Crystal; System; Functional; Remark; Result
elementary step CH₃OH* ⟶ CH₃O* + H* on a Ru(10-15) surface precovered with 2,4-dimethylpentadienyl (C7H11) at 1.2 nm⁻²; 1.69 nm² cell, dmpd: 2,4-dimethylpentadienyl; optB88-vdW//rev-vdW-DF2; "the same calculation in rev-vdW-DF2 missed its lab check on clean surfaces' barriers; any barrier to entering the layer is left out"; ETS relative to the gas-phase reactant -0.51 eV
Rh(acac)(CO)₂* → Rh(CH₃C(O)CHC(CH₂)O)(CO)₂* + H* on Rh(111) with 7.6 preadsorbed CO per nm²; 1.57 nm² cell, acac: acetylacetonate; RPBE//rev-vdW-DF2; the barrier may be far too high, as the path may not begin at the reactant's lowest pose; "ETS relative to the gas-phase reactant 2.61 eV; TS energy shift, covered minus clean surface, gas-referenced 2.86 eV"
surface reaction H₂O_ads → OH_ads + H_ads on Mo(110) with 2.9 × 10¹⁴ cm⁻² of preadsorbed (CH₃)₃CN; cell cross-section 1.75 nm^2; rev-vdW-DF2; "this method missed its lab check on clean surfaces' barriers; any barrier to entering the layer is left out"; ETS relative to the gas-phase reactant -0.19 eV
reaction Ir(acac)3* → Ir(acac)2* + acac* on Ir(111) precovered with 3.7 CH₃ per nm²; 1.61 nm² cell, acac: acetylacetonate; rev-vdW-DF2; "this method missed its lab check on clean surfaces' barriers; any barrier to entering the layer is left out; DFT didn't follow the whole path"; ETS relative to the gas-phase reactant -0.06 eV